DFT results

At the r2SCAN meta-GGA level, a nitrogen antisite on the silicon site (NSi) in beta-Si3N4 (net spin 0 μB at charge +1 and 1 μB at charge 0) (remark: such values missed their lab check) shows an E(q = +1, Req of q = 0) − E(q = +1, Req of q = +1) of 0.61 eV, a Huang–Rhys S of the final charge state +1 after a vertical transition at the geometry of charge state 0 of 10, a 1D effective phonon energy ħΩ, charge +1, +1/0 CCD of 46 meV, an E(q = 0, Req of q = +1) − E(q = 0, Req of q = 0) of 2.29 eV, a Huang–Rhys S of the final charge state 0 after a vertical transition at the geometry of charge state +1 of 51 and a 1D effective phonon energy ħΩ, charge 0, +1/0 CCD of 42 meV. At the r2SCAN meta-GGA level, wurtzite AlN with Zn on 6.25% of the cation sites and compensating vacancies on 2.08% of the N sites (stress-free, one quasi-random Al45Zn3N47 cell, uniform polarization reversal through the layered hexagonal structure) shows a c-axis spontaneous polarization, half the polarization change on switching of 128.5 μC/cm².